Simulation summary

(110) Ni4Pt5Co surface (P4/mmm, tetragonal), 5.7 Å film
functional: AM05
remark: doubtful: it includes the strain energy of another functional's geometry
surface energy γ: 2.72 J/m²

(110) PdIrHfSc surface (F-43m, cubic), 6.9 Å film
functional: HISS+SOC
remark: doubtful: it includes the strain energy of another functional's geometry
surface energy γ: 1.66 J/m²

Mn3Ge (P63/mmc), (10-11) surface, 12.0 Å film
functional: DFT-PBEsol
remark: doubtful
surface energy γ: 2.43 J/m²

(11-20) WNb3CN3 surface (P3m1, trigonal), 5.9 Å film
functional: DFT-PBEsol
surface energy γ: 3.32 J/m²

(100) RhCaSi surface (P4/nmm, tetragonal), 4.1 Å film
functional: DFT (LDA)
remark: doubtful: it includes the strain energy of another functional's geometry
surface energy γ: 1.41 J/m²

(010) antimony selenide surface (P2_1/m, monoclinic), 4.0 Å film
functional: DFT-PBEsol
surface energy γ: 0.19 J/m²

(10-11) Fe7Ta6 μ phase surface, 12.3 Å film
functional: DFT-r2SCAN
surface energy γ: 3.02 J/m²

GaAlB2P4 (Cm), (010) surface, 5.2 Å film
functional: BEEF-vdW
remark: doubtful: it includes the strain energy of another functional's geometry
surface energy γ: 1.04 J/m²

(100) GaInAuCa surface (C2/m, monoclinic), 10.4 Å film
functional: PET-OMat-S (machine-learned potential)
surface energy γ: 0.60 J/m²

(001) GaCo8 surface (I4/mmm, tetragonal), 7.0 Å film
functional: SOGGA
remark: doubtful: it includes the strain energy of another functional's geometry
surface energy γ: 2.92 J/m²

(100) Pd8Mo surface (I4/mmm, tetragonal), 8.2 Å film
functional: MEAM (force field)
surface energy γ: 1.77 J/m²

α-cristobalite BeF2 (P41212), (001) surface, 6.6 Å film
functional: DFT-r2SCAN
surface energy γ: 0.84 J/m²

(11-20) In2Sc2S surface (R-3m, rhombohedral), 5.2 Å film
functional: DFT (LDA)
remark: doubtful: it includes the strain energy of another functional's geometry
surface energy γ: 1.11 J/m²

TaPd8 (I4/mmm), (100) surface, 8.2 Å film
functional: DFT-PBEsol
surface energy γ: 2.15 J/m²

(010) lithium monophosphide surface (P2_1/c, monoclinic), 12.3 Å film
functional: HSEsol
remark: doubtful: it includes the strain energy of another functional's geometry
surface energy γ: 0.93 J/m²

(010) HfAs surface (Cmcm, orthorhombic), 9.7 Å film
functional: DFT-r2SCAN
surface energy γ: 1.18 J/m²

(010) strontium tungstate surface (Cmc2_1, orthorhombic), 14.5 Å film
functional: mBEEF
remark: doubtful: it includes the strain energy of another functional's geometry
surface energy γ: 0.37 J/m²

(010) Ni2Pt surface (Cmcm, orthorhombic), 11.0 Å film
functional: MS-B86bl
remark: doubtful: it includes the strain energy of another functional's geometry
surface energy γ: 2.14 J/m²

(110) Ga4Co5Mn surface (P4/mmm, tetragonal), 8.0 Å film
functional: r2SCAN+rVV10
remark: doubtful: it includes the strain energy of another functional's geometry
surface energy γ: 2.13 J/m²

(11-20) Zn2Ca2SiGe surface (P-6m2, hexagonal), 6.3 Å film
functional: PET-OMAD-S (machine-learned potential)
surface energy γ: 1.20 J/m²

Sr2ZnPBi (Cmc21), (100) surface, 8.8 Å film
functional: DFT-HSE06
remark: doubtful: it includes the strain energy of another functional's geometry
surface energy γ: 0.61 J/m²

(11-20) AlCu4Ag2 surface (R3m, rhombohedral), 6.8 Å film
functional: rVV10
remark: doubtful: it includes the strain energy of another functional's geometry
surface energy γ: 1.17 J/m²

(100) Zn2IrMg surface (I-4m2, tetragonal), 3.8 Å film
functional: DFT (LDA)
remark: doubtful: it includes the strain energy of another functional's geometry
surface energy γ: 1.61 J/m²

RbScGeBr6 (P312), (11-20) surface, 10.5 Å film
functional: DFT-r2SCAN
remark: doubtful: it includes the strain energy of another functional's geometry
surface energy γ: 0.16 J/m²